## K2MnInCl6 in P-1
HSE06 results
magnitude of the largest Mn magnetic moment within atomic spheres: 4.39 μ_B

## TlAgFe2Cl8 in R-3
HSE06 results
magnitude of the largest Fe magnetic moment within atomic spheres: 3.92 μ_B
magnitude of the largest Cl magnetic moment within atomic spheres: 0.15 μ_B

## Pt2RhO6 in C2/m
HSE06 results
magnitude of the largest Rh magnetic moment within atomic spheres: 0.55 μ_B

## FeCr2TiO6 in P1
HSE06 results
magnitude of the largest Fe magnetic moment within atomic spheres: 3.35 μ_B
magnitude of the largest Cr magnetic moment within atomic spheres: 2.48 μ_B

## Na2AgRhF8 in Cmmm
HSE06 results
magnitude of the largest Rh magnetic moment within atomic spheres: 0.62 μ_B
magnitude of the largest Ag magnetic moment within atomic spheres: 0.57 μ_B
magnitude of the largest F magnetic moment within atomic spheres: 0.11 μ_B

## CaRhAsO6 in P-31c
HSE06 results
magnitude of the largest Rh magnetic moment within atomic spheres: 0.95 μ_B
magnitude of the largest O magnetic moment within atomic spheres: 0.12 μ_B

## Cs2AuF6 in C2/m
HSE06 results
magnitude of the largest Au magnetic moment within atomic spheres: 0.40 μ_B
magnitude of the largest F magnetic moment within atomic spheres: 0.22 μ_B

## MnFe2(PO4)2·2H2O in P-1
HSE06 results
magnitude of the largest Mn magnetic moment within atomic spheres: 4.26 μ_B
magnitude of the largest Fe magnetic moment within atomic spheres: 3.47 μ_B